Compound & Space group & System & Theory & Remark & Result \\
\hline
gas-phase DEA reaction e⁻ + ZnI → Zn + I⁻ & - & - & PBE0-D3(BJ)//ωB97X-D3(BJ) & not checked against measurements & reaction threshold energy from thermochemistry at 0 K -1.76 eV \\
gas-phase dissociation PCl2(OtBu) → PCl(OtBu) + Cl & - & - & B2GP-PLYP-D3(BJ)//ωB97X-D3(BJ) & not checked against measurements & dissociation energy at 0 K 3.39 eV \\
adsorbate-free Si(100) with buckled Si-Si dimers in a p(2×2) arrangement & - & Si atom (in F3Si; bonded to 3 F, and to Si of the surface) of reacted SiF4 (split into F3Si (on Si) and F (on Si)), 0.85 nm⁻² coverage & r²SCAN+rVV10 & other products may be lower & shortest Si–F bond 1.58 angstrom; longest Si–F bond length 1.59 angstrom; bond distance r(Si–Si) to the surface 2.31 angstrom; vertical position with respect to the top non-H surface atom prior to adsorption 1.7 angstrom \\
surface reaction Al(CH3)Cl2_ads → Al(CH3)Cl_ads + Cl_ads on single-crystal Mo(321) & - & - & harmonic transition-state theory on rev-vdW-DF2 & this method missed its lab check on barriers; the saddle is mainly another motion than the bond's breaking; further bonds break past the saddle & log10(k1/s⁻¹), forward step, T = 200 °C 12.7; log10(k1/s⁻¹), forward step, T = 300 °C 12.7; log10(k1/s⁻¹), forward step, T = 400 °C 12.8; log10(k_rev/s⁻¹) at 300 °C, per site at unit coverages 7.5; log10 γ at 300 °C, γ = reaction probability per gas-surface collision 0.0 \\
monoclinic HfO2 & - & tellurium at the oxygen position, O site (3 × Hf, 2.04–2.14 Å), q = 0 & DFT-r2SCAN & - & Bader charge of one O atom 4.2 Å from the defect center -1.34 e; Bader charge of one O atom 4.4 Å from the defect center -1.32 e; Bader charge of one O atom 4.5 Å from the defect center -1.33 e \\
surface decomposition of CH3C(CH3)NH* to CH3C(CH3)N* + H* on the Si termination of TaSi2(10-12) & - & - & optB88-vdW//rev-vdW-DF2 & not checked against measurements & energy of reaction with all species adsorbed separately -0.29 eV \\
Ir-on-Ir(111) thermal ALD with Ir[MeC(NMe)2](CO)2 and O2 half-cycles & - & doses: 10 Pa for 2 s then 100 Pa for 10 s, with 5 s purges, Me-amd: N,N'-dimethylacetamidinate & a mean-field microkinetic model on rev-vdW-DF2 (worse than guessing on published processes) & this model missed its lab check; the model has no sink for the precursor's carbon, so any that stays limits growth; no sign that the precursor is stable; rests on which adsorbates are assumed to crowd each other; the precursor may go on decomposing, so the real window may end far lower; the film may be impure; by-products leave only because the model's crowding weakens their binding; near this end, the outcome rests on a by-product's vapour pressure, which is very unsure & ALD process window, max. temperature (50–400 °C scanned) 300 °C \\
wurtzite Al0.75Sc0.25N doped with 12.5% In on the cation sites & - & zero pressure, one Al30Sc12In6N48 SQS & DFT-HSE06 & the same calculation in r2SCAN+rVV10 missed its lab check & high-frequency relative permittivity ε∞ perpendicular to c 4.82; electronic dielectric constant along [0001] 5.02 \\
F⁻ attack on a Ge(OH)2F-SiH3 cluster representing SiGe with Ge–Si bond rupture in aqueous medium & - & 3 additional explicit water molecules, 1 M etchant, associative mechanism & ωB97M-V/SMD//B3LYP-D4 & this method missed its lab check; B3LYP-D4 and ωB97M-V disagree, so the saddle may be misplaced; ωB97M-V's barriers for Ge and SiGe are far above those from measured etch rates & Gibbs free energy barrier at 25 °C (largest rise from the reactants or any preceding minimum) 155.6 kJ mol⁻¹; lg(k/s⁻¹) per bond from Eyring theory at 25 °C and c(etchant) = 1 mol/L -14.5; log10 k_Eyring (second order, per bond, k in L mol⁻¹ s⁻¹, dilute limit, 25 °C) -14.5 \\
gas-phase reaction PCl3 + NH3 → PCl2(NH2) + HCl & - & - & r²SCAN-D4//PBE0-D3(BJ) & not checked against measurements & enthalpy of reaction at 298 K 2.1 kJ mol⁻¹ \\
Li2Ca & Fd-3m & r2SCAN structure & DFT-HSE06 & - & resistivity–mean free path product, constant-λ approximation 10.8 ×10⁻¹⁶ Ω m² \\
cubic BAs & F-43m & O on As's site, charge -1, 2 unpaired electrons, O relaxed off the site & DFT-r2SCAN & - & off-center displacement of O 0.75 angstrom \\